DFT results

| crystal | system | theory | remark | result |
|---|---|---|---|---|
| acetylacetonate release SiI$_{3}$OC(CH$_{3}$)(CHC(CH$_{3}$)(O))* → acac* + SiI$_{3}$* on mixed Co/Si-terminated CoSi(100) | acac: acetylacetonate | rev-vdW-DF2 | this method missed its lab check; a lower, chelated state may have been missed; only an estimate, as no saddle converged; further bonds break past the saddle | forward barrier E$_{a}$,fwd, referenced to the adsorbed reactant 0.61 eV |
| *CH$_{3}$CH$_{2}$CH$_{2}$CH → *CH$_{3}$CH$_{2}$CH$_{2}$C + *H over Ru(10$\bar{1}$5) | - | RPBE//rev-vdW-DF2 | - | forward barrier E$_{a}$,fwd, referenced to the adsorbed reactant 0.07 eV |
| breakdown of CH$_{2}$OH already adsorbed on molybdenum (321) into CH$_{2}$* and OH* | - | rev-vdW-DF2 | this method missed its lab check | forward barrier E$_{a}$,fwd, referenced to the adsorbed reactant 0.27 eV |
| *HCOOH → *CHOH + *O over Cu(111) | - | r²SCAN+rVV10//rev-vdW-DF2 | the same calculation in rev-vdW-DF2 missed its lab check | forward barrier E$_{a}$,fwd, referenced to the adsorbed reactant 1.74 eV; transition-state energy referenced to the vapour-phase reactant 1.12 eV |
| reaction SiI* → I* + Si* on Si-terminated hexagonal MoSi2(10-11) | - | rev-vdW-DF2 | this method missed its lab check; the barrier may be too low, as DFT didn't follow the whole path | forward barrier E$_{a}$,fwd, referenced to the adsorbed reactant 0.37 eV |
| OH dissociation step (OH* → H* + O*) on IrSi(011) with Si termination in the b < a < c setting | - | r²SCAN+rVV10//rev-vdW-DF2 | the same calculation in rev-vdW-DF2 missed its lab check | forward barrier E$_{a}$,fwd, referenced to the adsorbed reactant 1.53 eV |
| reaction Ru(chd)(CO)* → Ru(chd)* + CO* on Al-terminated RuAl(100) | chd: 1,3-cyclohexadiene | optB88-vdW//rev-vdW-DF2 | the same calculation in rev-vdW-DF2 missed its lab check; the saddle has no imaginary mode on a rigid slab | forward barrier E$_{a}$,fwd, referenced to the adsorbed reactant 1.55 eV |
| reaction Ti(NH3)Cp2* → TiCp2* + NH3* on N/Ti-terminated TiN(100) | - | RPBE//rev-vdW-DF2 | the barrier may be far too high, as the path may not begin at the reactant's lowest pose; the top lies below the separated reactants or products | forward barrier E$_{a}$,fwd, referenced to the adsorbed reactant -0.22 eV |
| the reaction AlBrCl* → AlCl* + Br* on Al-terminated Al3Ta(110) | - | r²SCAN+rVV10//rev-vdW-DF2 | the same calculation in rev-vdW-DF2 missed its lab check | forward barrier E$_{a}$,fwd, referenced to the adsorbed reactant 0.68 eV |
| CHCCHC* dissociation into CHCCH* and C* on Ir(111) | - | optB88-vdW//rev-vdW-DF2 | the same calculation in rev-vdW-DF2 missed its lab check | forward barrier E$_{a}$,fwd, referenced to the adsorbed reactant 1.57 eV |
| the reaction Ni(dmap)* → Ni(CH3N(CH2)CH2CH(CH3)O)* + H* on Ni(111) | dmap: 1-dimethylamino-2-propoxide | RPBE//rev-vdW-DF2 | - | forward barrier E$_{a}$,fwd, referenced to the adsorbed reactant 1.58 eV |
| ring opening of adsorbed cyclo[CCHCH(O)CHCH] to CHCH(O)CHCHC* on W(110) | - | RPBE//rev-vdW-DF2 | - | forward barrier E$_{a}$,fwd, referenced to the adsorbed reactant 0.44 eV |
| bond scission in SiH$_{3}$* yielding SiH$_{2}$* + H* on Si-terminated TiSi(210) (axes chosen so that b < c < a) | - | RPBE//rev-vdW-DF2 | - | forward barrier E$_{a}$,fwd, referenced to the adsorbed reactant 0.25 eV |
| the reaction CNC* → CN* + C* on Co(0001) | - | optB88-vdW//rev-vdW-DF2 | the same calculation in rev-vdW-DF2 missed its lab check | forward barrier E$_{a}$,fwd, referenced to the adsorbed reactant 0.46 eV |
| reaction Hf(N(CH3)2)N* → HfN* + N(CH3)2* on Hf/N-terminated HfN(100) | - | r²SCAN+rVV10//rev-vdW-DF2 | the same calculation in rev-vdW-DF2 missed its lab check; the program warned about an electronic state | forward barrier E$_{a}$,fwd, referenced to the adsorbed reactant 0.97 eV |
| bond scission in Ta(NH)F$_{4}$* to give TaF$_{4}$* and NH* on the N-terminated ε-TaN(10$\bar{1}$1) slab | - | optB88-vdW//rev-vdW-DF2 | the same calculation in rev-vdW-DF2 missed its lab check | forward barrier E$_{a}$,fwd, referenced to the adsorbed reactant 0.51 eV |
| elementary step MoO$_{2}$Br* → MoO$_{2}$* + Br* on β-Mo$_{2}$N(001) (Mo/N termination) | - | RPBE//rev-vdW-DF2 | the barrier may be too low, as DFT didn't follow the whole path | forward barrier E$_{a}$,fwd, referenced to the adsorbed reactant 0.66 eV |
| H loss from cyclo[C(CH$_{2}$CH$_{3}$)(O)CHCCHCH]* to the surface, giving cyclo[C(CH$_{2}$CH$_{3}$)(O)CCCHCH]* + H*, on Rh(211) | - | rev-vdW-DF2 | this method missed its lab check | forward barrier E$_{a}$,fwd, referenced to the adsorbed reactant 0.52 eV |
| reaction Sc(MeCp)3* → Sc(cyclo[C(CH2)CHCHCHCH])(MeCp)2* + H* on Al/Sc-terminated Al3Sc(111) | - | RPBE//rev-vdW-DF2 | - | forward barrier E$_{a}$,fwd, referenced to the adsorbed reactant 1.27 eV; transition-state energy referenced to the vapour-phase reactant 1.13 eV |
| the reaction SiICH2CHCH2* → SiCH2CHCH2* + I* on Si-terminated CoSi2(111) | - | RPBE//rev-vdW-DF2 | - | forward barrier E$_{a}$,fwd, referenced to the adsorbed reactant 0.38 eV |
| elementary step WCl$_{5}$* + * → WCl$_{4}$* + Cl* on tetragonal WSi$_{2}$(112) with Si termination | - | RPBE//rev-vdW-DF2 | a reactant or product has no intact minimum; further bonds break past the saddle; the top lies below the separated reactants or products | forward barrier E$_{a}$,fwd, referenced to the adsorbed reactant -0.04 eV; transition-state energy referenced to the vapour-phase reactant -1.35 eV |
| the reaction Rh(C2H4)2(Cp)* → Rh(cyclo[CCHCHCHCH])(C2H4)2* + H* on Si-terminated MnP-type RhSi(011) (axes b < a < c) | - | r²SCAN+rVV10//rev-vdW-DF2 | the same calculation in rev-vdW-DF2 missed its lab check | forward barrier E$_{a}$,fwd, referenced to the adsorbed reactant 0.63 eV; transition-state energy referenced to the vapour-phase reactant -0.50 eV |
| dissociation of adsorbed CH$_{3}$C(CH$_{2}$)NH$_{2}$ into adsorbed CH$_{2}$C(CH$_{2}$)NH$_{2}$ and an adsorbed H atom on Ni-terminated δ-Ni$_{2}$Si(100) (axes b < a < c) | - | rev-vdW-DF2 | this method missed its lab check | forward barrier E$_{a}$,fwd, referenced to the adsorbed reactant 0.94 eV; transition-state energy referenced to the vapour-phase reactant -0.95 eV |
| CH$_{3}$CH* → CH$_{3}$* + CH* on TiSi$_{2}$(021) (C49, Si-term., a < c < b) | - | rev-vdW-DF2 | this method missed its lab check | forward barrier E$_{a}$,fwd, referenced to the adsorbed reactant 1.74 eV |
| CHCC* → CH* + C2* on Si-terminated TaSi$_{2}$(10$\bar{1}$2) | - | optB88-vdW//rev-vdW-DF2 | the same calculation in rev-vdW-DF2 missed its lab check; the surface itself rearranges | forward barrier E$_{a}$,fwd, referenced to the adsorbed reactant 1.46 eV |
| Al(C$_{2}$H$_{5}$)Br$_{2}$* ⟶ Al(C$_{2}$H$_{5}$)Br* + Br* at the Al-terminated (110) facet of γ-phase TiAl | - | r²SCAN+rVV10//rev-vdW-DF2 | the same calculation in rev-vdW-DF2 missed its lab check; the slab's lower magnetic state isn't used | forward barrier E$_{a}$,fwd, referenced to the adsorbed reactant 0.12 eV; transition-state energy referenced to the vapour-phase reactant -1.88 eV |
| dissociation of adsorbed HCN into adsorbed CH and N on the Al/Co-terminated CoAl(110) surface | - | optB88-vdW//rev-vdW-DF2 | the same calculation in rev-vdW-DF2 missed its lab check | forward barrier E$_{a}$,fwd, referenced to the adsorbed reactant 1.55 eV; transition-state energy referenced to the vapour-phase reactant -0.62 eV |
| the reaction Ni(iPr-amd)* → Ni(CH3CH(CH3)NC(CH2)NCH(CH3)CH3)* + H* on Si-terminated NiSi2(111) | iPr-amd: N,N'-diisopropylacetamidinate | r²SCAN+rVV10//rev-vdW-DF2 | the same calculation in rev-vdW-DF2 missed its lab check; the barrier may be too low, as DFT didn't follow the whole path | forward barrier E$_{a}$,fwd, referenced to the adsorbed reactant 1.55 eV |
| acetylacetonate release SiCl$_{2}$OC(CH$_{3}$)(CHC(CH$_{3}$)(O))* → acac* + SiCl$_{2}$* on mixed Ni/Si-terminated NiSi(111) | acac: acetylacetonate | optB88-vdW//rev-vdW-DF2 | the same calculation in rev-vdW-DF2 missed its lab check; the surface itself rearranges | forward barrier E$_{a}$,fwd, referenced to the adsorbed reactant 1.06 eV |
| decomposition of surface-bound RuH(PF$_{3}$)$_{2}$ to RuH(PF$_{3}$)* and PF$_{3}$* on Ru/Si-terminated CsCl-type RuSi (110) | - | rev-vdW-DF2 | this method missed its lab check | forward barrier E$_{a}$,fwd, referenced to the adsorbed reactant 0.99 eV |